Simulation summary

Compound & Space group & Method & Remark & Result \\
\hline
RhIr2Al4 & R-3m & SevenNet-l3i5 (machine-learned potential) & - & bulk modulus 173 GPa \\
MgLa2SiO6 & I4/m & PBEsol & - & calculated smallest direct gap 3.659 eV \\
TiTa2C3 & Immm & SevenNet-0 (machine-learned potential) & without LO-TO splitting & highest zone-center phonon frequency 569 cm-1 \\
GdZnAsO & R-3m & r²SCAN & - & net magnetic moment 1.8 μB/atom \\